| compound | system | theory | defect bond length d_Be-N from a single-k-point calculation in the 64-site supercell [angstrom] | net integrated spin magnetization [μB] |
|---|---|---|---|---|
| indium monophosphide (InP) | complex formed by N incorporated on the P sublattice and Be incorporated on the In sublattice (N_P–Be_In), charge +2, Cs symmetry | r2SCAN | 1.543 | 1 |